Computed values

Calculations on H at an interstitial site paired with an Y-site vacancy in cubic yttrium oxide [Ia-3] (charge -1, spin 1/2, on the Y site with 6 O at a mean 2.28 Å, about C1 symmetry, nucleus: O with 3 Y at 2.29 to 2.39 Å, with the most spin) with DD-PBE0 on HSE06 geometries (remark: this charge is never the stable one) yield an a_iso(¹⁷O) of -43.5 MHz, an A_dip(¹⁷O) (A∥ = A_iso + 2A_dip) of -129 MHz, an electric quadrupole interaction constant eQV_zz/h of O-17 of -15.5 MHz and a spin-up minus spin-down electron count in the atom's Voronoi cell of 0.894 electrons.

With r2SCAN on HSE06 geometries, we obtain for a Si-for-Al substitution paired with a Cl-for-O substitution in corundum (alumina) (charge +1, spin 1/2, about C1 symmetry, nucleus: O with 1 Si at 1.73 Å and 3 Al at 1.87 to 2.18 Å, 1.73 Å from the atom with the most spin) (remark: this charge is never the stable one; in a test radical the isotropic part was over 25% off the all-electron value) an a_iso(¹⁷O) of -71.7 MHz and an A_dip(¹⁷O) (A∥ = A_iso + 2A_dip) of -7.14 MHz.

With PBEsol on HSE06 geometries, we obtain for a F-for-O substitution paired with an Al-for-Ge substitution in alpha-quartz germanium dioxide (charge +1, spin 1/2, about C1 symmetry, nucleus: O with 1 Al at 1.68 Å and 1 Ge at 1.73 Å, 2.77 Å from the atom with the most spin) (remark: HSE06, which gave the structure, may spread the hole too far) an a_iso(¹⁷O) of -3.42 MHz, an A_dip(¹⁷O) (A∥ = A_iso + 2A_dip) of -19.2 MHz, an electric quadrupole interaction constant eQV_zz/h of O-17 of -4.98 MHz and a spin-up minus spin-down electron count in the atom's Voronoi cell of 0.126 electrons.

Calculations on a N-for-O substitution paired with an Al-for-Zr substitution in m-zirconia (charge -1, spin 1/2, on the O site with 3 Zr at a mean 2.09 Å, about C1 symmetry, nucleus: O with 1 Al at 1.86 Å and 2 Zr at 2.02 to 2.14 Å, 2.76 Å from the atom with the most spin) with r2SCAN on HSE06 geometries (remark: this charge is never the stable one; in a test radical the isotropic part was over 25% off the all-electron value) yield an a_iso(¹⁷O) of -6.59 MHz and an A_dip(¹⁷O) (A∥ = A_iso + 2A_dip) of -3.03 MHz.

With HSE06, we obtain for a Ti-for-Hf substitution paired with a C-for-O substitution in polar orthorhombic hafnium oxide [Pca2₁] (charge +1, spin 1/2, on the O site with 3 Hf at a mean 2.10 Å, about C1 symmetry, nucleus: O with 3 Hf at 2.04 to 2.12 Å, 2.64 Å from the atom with the most spin) (remark: this charge is never the stable one; the electron may be partly the host's own) an a_iso(¹⁷O) of -11.6 MHz, an A_dip(¹⁷O) (A∥ = A_iso + 2A_dip) of -3.97 MHz, an electric quadrupole interaction constant eQV_zz/h of O-17 of 1.93 MHz, a quadrupolar asymmetry parameter η_Q of 0.31, a spin-up minus spin-down electron count in the atom's Voronoi cell of 0.026 electrons and a PAW-sphere s spin population of the atom of 0.001 electrons.

With r2SCAN on HSE06 geometries, we obtain for an Os-for-Zn substitution in wurtzite zinc oxide [P6₃mc] (charge +1, spin 3/2, about Cs symmetry, nucleus: O with 3 Zn at 1.95 to 2.07 Å and 1 Os at 1.96 Å, 1.96 Å from the atom with the most spin, mean of 2 alike) (remark: the ground state is unsure; in a test radical the isotropic part was over 25% off the all-electron value) an a_iso(¹⁷O) of -16.8 MHz and an A_dip(¹⁷O) (A∥ = A_iso + 2A_dip) of 3.78 MHz.

With PBEsol on HSE06 geometries, we obtain for a Mg-for-Ga substitution paired with a Cl-for-O substitution in β-gallium oxide [C2/m] (charge +1, spin 1/2, on the O site with 3 Ga at a mean 1.91 Å and the Ga site with 6 O at a mean 2.00 Å, about C1 symmetry, nucleus: O with 3 Ga at 1.84 to 1.95 Å, 3.08 Å from the atom with the most spin) an a_iso(¹⁷O) of -3.51 MHz, an A_dip(¹⁷O) (A∥ = A_iso + 2A_dip) of -8.25 MHz, an electric quadrupole interaction constant eQV_zz/h of O-17 of 4.03 MHz and a spin-up minus spin-down electron count in the atom's Voronoi cell of 0.052 electrons.

With r2SCAN on HSE06 geometries, we obtain for H at an interstitial site paired with a Ga-for-Sn substitution in rutile tin dioxide (charge +1, spin 1/2, about C1 symmetry, nucleus: O with 2 Sn at 2.18 Å, 1 Ga at 2.25 Å and 1 H at 2.45 Å, with the most spin) (remark: in a test radical the isotropic part was over 25% off the all-electron value) an a_iso(¹⁷O) of -84.2 MHz and an A_dip(¹⁷O) (A∥ = A_iso + 2A_dip) of -106 MHz.